Computed values

| Formula | Symmetry | Theory | Result |
|---|---|---|---|
| MnIr4CuGa2 | P4/mmm | r²SCAN | d_NN(Ir–Cu) 2.60 angstrom; d_NN(Ir–Ga) 2.60 angstrom; d_NN(Mn–Ir) 2.60 angstrom |
| Ti4NiZn5 | P4/mmm | r²SCAN | Ti 3d partial density of states at the Fermi level per eV per Ti atom 0.88; Ni 3d partial density of states at the Fermi level per eV per Ni atom 0.68; Zn 3d partial density of states at the Fermi level per eV per Zn atom 0.016 |
| Sc3Ru4In | R-3m | r²SCAN | K_0 160 GPa |
| Cd6PdO8 | Fm-3m | r²SCAN | d_NN(Pd–O) 2.02 angstrom; d_NN(Cd–O) 2.33 angstrom |